Calculated properties

compound & case & method & remark & result \\
\hline
the reaction Ru(Me-amd)2(CO)2* + O* → Ru(CH3NC(CH3)NCH2)(Me-amd)(CO)2* + OH* on Ru(10-15) precovered with 5.9 O per nm² & 1.69 nm² cell, Me-amd: N,N'-dimethylacetamidinate & harmonic transition-state theory on r2SCAN+rVV10//rev-vdW-DF2 & the same calculation in rev-vdW-DF2 missed its lab check on clean surfaces' barriers; the layer rearranges into a higher form than its reference, and a lower one may exist; the search may have missed a lower arrangement of the layer; may be too fast, as any rise to the separated fragments isn't counted & log10 of the forward rate constant in s⁻¹ at 200 °C, per site at unit coverages -7.1; log10 of the forward rate constant in s⁻¹ at 300 °C, per site at unit coverages -3.5; log10 of the forward rate constant in s⁻¹ at 400 °C, per site at unit coverages -1.0 \\
reaction Hf(CH3O)(MeCp)2(CH3)* + H* → Hf(CH3O)(MeCp)2* + CH4* on Si-terminated HfSi(210) (axes b < c < a) & - & harmonic transition-state theory on rev-vdW-DF2 & this method missed its lab check on barriers & log10 of the forward rate constant in s⁻¹ at 200 °C, per site at unit coverages -4.6; log10 of the forward rate constant in s⁻¹ at 300 °C, per site at unit coverages -1.2; log10 of the forward rate constant in s⁻¹ at 400 °C, per site at unit coverages 1.1; log10 k$_b$ (s⁻¹ per site, unit coverages) at 300 °C -9.9 \\